Simulation summary

Compound; Space group; Case; Functional; Result
monoclinic LiSb3O8; P2_1/c; Mg at the Li position (Mg_Li), 1 out of 4; DFT (r2SCAN); "unit cell dimension a 5.653 Å; unit-cell parameter b 4.728 Å; unit-cell edge length c 10.39 Å; mean dopant–neighbour distance over the 6 closest atoms 2.083 Å; atomic volume change ΔΩ/Ω_0 1.465 %"
Nb2W2S5Se3; P1; Te substituting for Se (site 3 of 3), 1 in 6; r2SCAN+rVV10; "unit cell dimension a 3.317 Å; unit-cell parameter b 5.747 Å; unit-cell edge length c 13.06 Å; mean dopant–neighbour distance over the 3 closest atoms 2.716 Å; atomic volume change ΔΩ/Ω_0 1.516 %"